{"formula": "substitution step from [MoO₃(OH)]⁻ to [MoO₂(C₆H₆O₇)(OH)]⁻ in water (C₆H₈O₇ consumed, H₂O released)", "case": "ligand, in any protonation state: citrate", "xc": "PBE0-D3(BJ)/SMD//B3LYP-D4 with 12 explicit outer waters", "remark": "not checked against measurements, and ωB97M-V/SMD's mean absolute error on binding constants is 1.8 log units", "log Keq at 25 °C": 4.5}
{"formula": "H⁺-consuming complexation of aqueous [Ti(OH)₄(H₂O)₂] by CH₃O₃S⁻ yielding [Ti(CH₃O₃S)(OH)₃(H₂O)₂] and H₂O", "case": "ligand, in any protonation state: methanesulfonate", "xc": "r2SCAN-D4/SMD//B3LYP-D4 with no outer waters and a literature proton hydration energy", "remark": "not checked against measurements, and ωB97M-V/SMD's mean absolute error on binding constants is 8.1 log units", "log Keq at 25 °C": 6.2}
{"formula": "substitution step from [TeO(OH)₅]⁻ to [TeO(C₂H₄NO₂)(OH)₄]⁻ in water (C₂H₅NO₂ consumed, H₂O released)", "case": "ligand, in any protonation state: glycinate", "xc": "ωB97M-V/SMD//B3LYP-D4 with 12 explicit outer waters", "remark": "not checked against measurements, and ωB97M-V/SMD's mean absolute error on binding constants is 1.8 log units", "log Keq at 25 °C": -5.8, "standard Gibbs free energy of reaction at 25 °C [kJ/mol]": 33.2}
{"formula": "reaction of [Ti(OH)₄(H₂O)₂] with HF in water to give [TiF(OH)₃(H₂O)₂] and H₂O", "xc": "LC-ωPBE-D3(BJ)/SMD//B3LYP-D4 with no outer waters", "remark": "not checked against measurements, and ωB97M-V/SMD's mean absolute error on binding constants is 8.1 log units", "log Keq at 25 °C": 12.0}